Q: What does DFT (PBEsol) give for HgSn₂PbSe₄ [Cmmm, #65]?
A: The volume per atom is 25.9 Å^3/atom.

Q: What does DFT (r2SCAN) give for Al₂GaScN₄ [Cm, #8] (remark: doubtful)?
A: The directional harmonic mean hole mass ⟨1/m_h*⟩⁻¹ is 1.966 mₑ.

Q: What does MACE-MPA-0 (machine-learned potential) give for VMnNi2 [I4/mmm]?
A: The shear modulus (VRH average) is 96.09 GPa, the Hill Young's modulus E_H is 242.1 GPa, the c11 is 199.1 GPa, the c12 is 122.0 GPa, the c13 is 135.8 GPa and the c33 is 412.7 GPa.

Q: What does DFT (LDA) give for VMgS₂ [C2/m, #12]?
A: The largest local spin magnetic moment μ_spin is 2.716 μ_B.

Task: estimate the DFT (PBEsol) result for WVSi₂C₄ [P3m1, #156].
Answer: formation energy per atom 0.08 eV/atom

Q: What does HLE16 give for Cs2SCl2Br4 [I4/mmm]?
A: The mean high-frequency relative permittivity is 2.997, the polarization-averaged long-wavelength refractive index is 1.731 and the birefringence Δn (n_e − n_o) is -0.117.

Task: estimate the PBEsol+DMFT result for Al₃NiRu₂ [P4/mmm, #123].
Answer: theoretical bandgap energy 0.00 eV

Q: What does MACE-MPA-0 (machine-learned potential) give for ZnCa₃O₄ [Amm2, #38] (remark: without LO-TO splitting)?
A: The highest-frequency Γ mode without LO–TO splitting is 477 cm⁻¹.

Q: What does optB88-vdW give for 6H-carborundum [P6₃mc, #186] (initial space group P63mc, form 1) (remark: doubtful: it includes the strain energy of another functional's geometry)?
A: The formation energy per atom is -0.30 eV/atom.
In the lab, it shows a formation enthalpy of -65.2 kJ/mol (6H, 298 K).

Q: What does r2SCAN+rVV10 give for Au₄Ag₃InCo₂ [Amm2, #38] (remark: not the ground state; doubtful: it includes the strain energy of another functional's geometry)?
A: The formation energy per atom is 0.04 eV/atom.

Task: estimate the MACE-MPA-0 (machine-learned potential) result for MoW₅Ta [Fmm2, #42] (-1.5% equibiaxial strain in (001)).
Answer: volume per atom 16.1 Å^3/atom

Q: What does Stillinger-Weber (force field) give for HgCd₆Se₇ [R3m, #160]?
A: The c44 is 26.65 GPa, the ν (Hill average) is 0.269, the speed of sound (longitudinal, polycrystalline) is 3.885 km s⁻¹, the speed of sound (shear waves, polycrystal) is 2.186 km s⁻¹ and the elastic-constant Debye temperature T_D is 239.2 K.

Task: estimate the MEAM (force field) result for Ni₂Fe₅Mn [I4/mmm, #139].
Answer: c44 113.4 GPa, ν (Hill average) 0.334, speed of sound (longitudinal, polycrystalline) 5.647 km s⁻¹, speed of sound (shear waves, polycrystal) 2.821 km s⁻¹ and elastic-constant Debye temperature T_D 414.7 K

Q: What does LDA (VWN) give for Mo₄W₃Ta₂ [P3̄m1, #164]?
A: The electronic DOS in a window of about ±0.2 eV centered on the Fermi energy is 0.444 states/eV per atom.

Task: estimate the DFT (PBEsol) result for Ag₂LaO₄ [I4₁/a, #88] (-0.75% equibiaxial strain in (001)).
Answer: energy relative to the unstrained structure 0.944 meV/atom and ⟨σ_∥⟩ (tension positive) -1.269 GPa

Q: What does DFT (LDA) give for RhPdNi2Ge2 [P4mm] (-0.75% uniaxial strain along [100])?
A: The electronic DOS in a window of about ±0.2 eV centered on the Fermi energy is 0.397 states/eV per atom.